Calculated properties

crystal & system & method & remark & result \\
\hline
Ge(100)-p(2×2) (clean, buckled dimers) & gain peak (mostly the antisymmetric C-H stretch of CH3 bonded to N; the lower in wavenumber of 2 such) in the infrared difference spectrum (after less before, reacting groups only, field normal to the surface, 20 cm-1 line width) of the step Hf(NMe2)4 → Hf(NMe2)3* + NMe2*, 1.3 nm² surface cell & r2SCAN+rVV10 & the product may have lower forms & harmonic wavenumber 3030 cm-1 \\
(Zn, Si) co-doped layered hexagonal Al0.67Sc0.33N with 2.08% Zn and 2.08% Si on the cation sites, layers held flat & no applied stress, one SQS realization with cell contents Al30Sc16SiZnN48 & r2SCAN+rVV10 & - & mean Al charge state from Bader partitioning, positive for electron loss 2.51 e; mean Sc charge state from Bader partitioning, positive for electron loss 1.88 e; mean Zn charge state from Bader partitioning, positive for electron loss 1.09 e; mean Si charge state from Bader partitioning, positive for electron loss 3.12 e; mean N charge state from Bader partitioning, positive for electron loss -2.28 e \\
reaction Rh(acac)(cod)* → Rh(cod)* + acac* on Rh(111) precovered with 5.1 O per nm² & 1.57 nm² cell, acac: acetylacetonate, cod: 1,5-cyclooctadiene & rev-vdW-DF2 & this method missed its lab check on clean surfaces' barriers; DFT didn't follow the whole path; the clean surface's value is doubtful & transition-state energy relative to that on the clean surface, both referenced to the gas phase 0.81 eV \\
intermediate in the aqueous cleavage of the Si-Si bond of SiH2(SiH3)-SiH3 (a cluster model of silicon) by HF & 2 further explicit waters, etchant at 1 mol/L, associative path; at this point: adduct & B3LYP-D4/C-PCM & - & Si–Si distance to the leaving group 2.512 Å; Si–F distance to the incoming group 1.778 Å; angle between the newly bound group and the leaving group at the reaction center 175 deg \\
indium gallium oxide (amorphous, 1 In per 1 Ga) & O atom (bonded to 2 In and 1 Ga at 1.83 to 2.15 Å), quenched structure 8, no defects & r2SCAN & such values missed their lab check; a learned potential made the glass & ¹⁷O quadrupolar coupling constant C_Q 4.15 MHz; electric field gradient asymmetry parameter 0.43 \\
the gas-phase protolysis SiH2Cl2 + CH3C(O)OH → SiHCl2OC(CH3)(O) + H2 & - & transition-state theory with Eckart tunneling on PW6B95-D3(BJ)//ωB97X-D3(BJ) & the same calculation in ωB97M-V missed its lab check on rates & log10 k at 100 °C (high-pressure limit, k in cm³ molecule⁻¹ s⁻¹) -25.2; log10 k at 200 °C (high-pressure limit, k in cm³ molecule⁻¹ s⁻¹) -23.2; log10 k at 300 °C (high-pressure limit, k in cm³ molecule⁻¹ s⁻¹) -21.8; log10 k at 400 °C (high-pressure limit, k in cm³ molecule⁻¹ s⁻¹) -20.8 \\
zinc-blende ZnS & substitutional Cr on the Zn site, total spin moment of 3 μB in the +1 charge state and 4 μB in the 0 charge state & HISS & - & ΔQ (+1/0) 2.50 amu^½ Å; peak atomic displacement for the +1/0 charge-state pair 0.19 Å \\
clean (111) facet of Cu2O & ordered monolayer of the amine C4H11N (R-NH2 → RNH2*, R = butyl) & rev-vdW-DF2 & not checked against measurements; a non-stoichiometric surface may be more stable; a small difference, which magnifies errors; at one density or more, not every molecule is bonded to the surface; at one density or more, includes a rearrangement of the surface & differential reaction energy per molecule from 3.23 to 4.84 molecules/nm² (negative = favorable) -0.7 eV \\
bare monoclinic HfO2(001) & surface Hf atom (bonded to 5 O, and to F and C of the adsorbate; 1.4 Å below the adsorbate-free surface's top heavy atom) beside reacted hexafluorobutadiene (split into C4F4 (on Hf and O) and 2 × F (on Hf)), coverage 0.95 per nm² & PBEsol ΔSCF on r2SCAN+rVV10 geometries & its lab check passed, but had no case like this; the surface is metastable, as it has a lower form; its calibration, in a metal, may not carry over; other products may be lower; less sure for a transition metal in a compound & E_B(Hf 4f7/2) (adsorbate-free surface E_vac = 0, calibrated to one experimental line) 22.02 eV \\
Pt(111) (clean surface) & C atom (bonded to H and 2 C, and to Pt of the surface) of intact adsorbed acetylacetone (enol), at a coverage of 0.94/nm² & RPBE ΔSCF on r2SCAN+rVV10 geometries & not checked against measurements & core-level C 1s binding-energy shift (relative to C bonded to H and 2 C in gaseous Hacac, after adding the adsorbate-free surface's work function) -0.41 eV \\
In_Si–H complex near the Si(001)/Si4O5N2 interface & d_int = 3.4 Å (in Si, from interface #1) & r2SCAN & one site in one model; not checked against measurements & binding energy referenced to interstitial hydrogen 5.5 Å inside the silicon (positive when bound, Fermi level at the silicon valence band edge) 1.13 eV; energy released on capture of an interstitial H atom from 5.5 Å inside the Si with the Fermi level midway between the VBM and CBM of Si 1.13 eV; energy gained on trapping H from an interstitial site 5.5 Å deep in the Si with E_F at the bottom of the Si conduction band 0.82 eV \\
zincite (ZnO) & defect pair of substitutional Al on the Zn site and substitutional Li on the Zn site, charge 0, Cs symmetry, local vibrational mode: the 3rd highest of 10, mainly a stretch of O-Al & r2SCAN & its lab check passed, but had no case like this & harmonic wavenumber 669 cm-1 \\